DFT (PBEsol) predicts that HfO2 in the polar orthorhombic Pca2_1 phase ((001) film, +1% biaxial strain, single domain, axis 1 = long axis, axis 3 ∥ P (fluorite reference)) (remark: not checked against measurements) has a piezoelectric constant d33,f of a clamped film (along its normal) of -4.39 pm/V.
r²SCAN+rVV10 predicts that tetragonal (P42/nmc) Hf0.5Zr0.5O2 doped with La on 6.25% of the cation sites, with compensating vacancies on 1.56% and uncompensated vacancies on 1.56% of the O sites (stress-free, Hf15Zr15La2O62 SQS supercell, one configuration) (remark: the tetragonal cell is distorted, and is tetragonal only on average) has a mean Bader charge of La of 2.15 e, a mean Bader charge of Hf of 2.72 e, a mean Bader charge of Zr of 2.62 e and a mean Bader charge of O of -1.36 e.
transition-state theory with Eckart tunneling on ωB97M-V//ωB97X-D3(BJ) predicts that the gas-phase reaction Ru(C2H5)Cp(CO)2 + Si(OH)4 → Ru(OSi(OH)3)(C2H5)(CO)2 + CpH (second reactant: a molecular model of a silanol, in a model with no Si-H; surface modeled: silica) (remark: not checked against measurements; another of the model's groups binds in the highest saddle, which may lie too low; part of the path wasn't followed, so the barrier may be higher) has a log10 of the rate constant in cm³ molecule⁻¹ s⁻¹ (100 °C, high-pressure limit) of -33.8, a log10 of the rate constant in cm³ molecule⁻¹ s⁻¹ (200 °C, high-pressure limit) of -30.2, a log10 of the rate constant in cm³ molecule⁻¹ s⁻¹ (300 °C, high-pressure limit) of -27.8 and a log10 of the rate constant in cm³ molecule⁻¹ s⁻¹ (400 °C, high-pressure limit) of -26.1.
DFT (PBEsol) gives InSb in F-43m (in tension along [110], other stresses relaxed) (remark: not checked against measurements) an engineering tensile strain at the peak stress of 17.5 %.
rev-vdW-DF2 with HSE06 band edges predicts that a substitutional barium atom (Ba_C) in C in Fd-3m (each chemical potential set to the energy per atom of the pure element) (remark: not converged with the cell's size; not checked against measurements) has a formation energy with Fermi level in mid gap of 23.36 eV and a most stable charge with Fermi level in mid gap of 0.00 e.
HSE06 on r²SCAN geometries predicts that an O atom (bonded to 2 In and 1 Zn at 1.95 to 2.11 Å) in amorphous ternary oxide containing indium and zinc in a mole ratio of 1 to 1 (defect-free quenched configuration #1) (remark: such values missed their lab check; a learned potential made the glass) has a quadrupole coupling C_Q of ¹⁷O of 3.71 MHz.
LAK on r²SCAN geometries gives an O atom (bonded to 1 In and 3 Zn; 3.60 Å from the defect) at interstitial H (charge +1; as a hydroxyl; nearest metals Zn at 2.3 Å, Zn at 2.4 Å, Zn at 2.5 Å, Zn at 2.6 Å and Zn at 2.7 Å) in amorphous ternary oxide containing indium and zinc in a mole ratio of 1 to 3 (remark: such values missed their lab check; a learned potential made the glass) a quadrupole coupling C_Q of ¹⁷O of 2.52 MHz.
r²SCAN+rVV10 gives the reaction O-H* + HfCl4 → O-HfCl3* + HCl on TiN(111) capped by 1 ML O in the next-layer N positions, with one in three O bearing H (lateral cell area: 0.93 nm²) (remark: other bonds change too) a length of the new Hf-O bond in the product of 2.24 Å.
hybrid DFT (HSE06) gives a gallium self-interstitial (Ga_i) in GaP (charge 0, spin 1/2, about Cs symmetry, nucleus: Ga with 3 P at 2.38 to 2.62 Å and 4 Ga at 2.67 to 2.76 Å, part of the defect, 2.67 Å from the atom with the most spin) (remark: this charge is never the stable one; the state is in doubt) a net spin on the atom (in its Voronoi cell) of 0.048 electrons, a net s spin on the atom (in its PAW sphere) of 0.002 electrons, a net p spin on the atom (in its PAW sphere) of 0.041 electrons and a net d spin on the atom (in its PAW sphere) of 0.002 electrons.
r²SCAN on HSE06 geometries predicts that a boron substitutional on silicon (B_Si) in α-quartz SiO2 (charge +1, spin 1, about C2 symmetry, nucleus: O with 1 B at 1.47 Å and 1 Si at 1.69 Å, with the most spin, mean of 2 alike) (remark: a lower, rearranged state exists; HSE06, which gave the structure, may spread the hole too far) has a quadrupole coupling eQVzz/h of ¹⁷O of 8.31 MHz and a net spin on the atom (in its Voronoi cell) of 0.494 electrons.
HISS predicts that interstitial H next to interstitial O in diamond cubic Si in Fd-3m (net spin 0 μB at charge +1 and 1 μB at charge 0) (remark: one charge is never the lowest (negative U); such values missed their lab check) has a vertical emission energy if radiative (electron capture at charge +1) of 0.12 eV, a vertical photoionization energy (electron release from charge 0) of 0.35 eV, a vertical emission energy if radiative (hole capture at charge 0) of 1.08 eV and a vertical photoionization energy (hole release from charge +1) of 1.30 eV.
DFT (r2SCAN) predicts that O on N's site next to a vacancy of B in h-BN in P63/mmc (at the measured lattice, charge -2, atom: N with 3 B at 1.43 to 1.65 Å, 1.8 Å from the defect) has a Bader charge of N (ground state) of -2.18 e and a change in the Bader charge of N (from the perfect crystal) of 0.04 e.